With r²SCAN, we obtain for FeCoSi2 [R3] a bulk modulus of 235 GPa. With r²SCAN, we obtain for Sr2Rh3Ir2B4 [Fmmm] a bulk modulus of 173 GPa. With r²SCAN, we obtain for Sc2AsSe [P63/mmc] a bulk modulus of 89 GPa. With GGA-PBEsol, we obtain for ScHf2N3 [Immm] a bulk modulus of 262 GPa. Calculations on SrCd2Sb2 [Pnma] with r²SCAN yield a bulk modulus of 39 GPa. With r²SCAN+D4, we obtain for IBr [Pnma] a bulk modulus of 12 GPa. Calculations on SrLaAlSiO6 [F-43m] with r²SCAN yield a bulk modulus of 217 GPa. With GGA-PBEsol, we obtain for Mg3Ni20B6 [Fm-3m] a bulk modulus of 217 GPa. Calculations on Fe3CoSi4 [P21] with r²SCAN yield a bulk modulus of 218 GPa. With r²SCAN, we obtain for TaRe2B [I-4] a bulk modulus of 319 GPa. Calculations on KMgSb [P4/nmm] with r²SCAN+rVV10 yield a bulk modulus of 27 GPa. With r²SCAN, we obtain for ordered ZnGa0.5Al1.5 [P-3m1] a bulk modulus of 85 GPa.